Simulation summary

## tetragonal SrCa$_{3}$Pb$_{2}$Ti$_{2}$O$_{12}$ in P$\bar{4}$
PBEsol results
ω$_{max}$(Γ) of the simulation cell: 747.3 cm⁻¹